DFT results

According to DD-RSH-CAM, monoclinic C$_{2}$Cl$_{4}$S$_{2}$ in P2$_{1}$/c has a computed minimum direct energy gap of 5.943 eV.
According to r2SCAN meta-GGA, InGaAl3N5 in R3m (+3% biaxial strain in the (0001) plane) has a lowest ω$_{opt}$(Γ) (< 0 if imaginary) of 79.78 cm⁻¹, an isotropic average of the lattice thermal conductivity tensor at 300 K of 59.49 W/(m K), a κ$_{ph}$(300 K) perpendicular to the c axis of 77.30 W/(m K) and an average κ$_{L}$ at 300 K (isotopically pure) of 60.76 W/(m K).
At the PBEsol+SOC level, orthorhombic NbPt$_{2}$ in Immm shows a D(E) averaged from about 0.2 eV below to about 0.2 eV above E$_{F}$ of 0.551 states/eV per atom.
According to MACE-MPA-0 (machine-learned potential), La2AuSi in Pmmm (remark: doubtful: it relaxed to a cell whose proportions differ from the given one's by over 8%) has an isotropic shear modulus μ (Hill approximation) of 12.45 GPa, a Young's modulus (Voigt–Reuss–Hill average) of 35.01 GPa, a C11 of 69.57 GPa, a C12 of 59.66 GPa, a C13 of 56.78 GPa and a C33 of 76.06 GPa.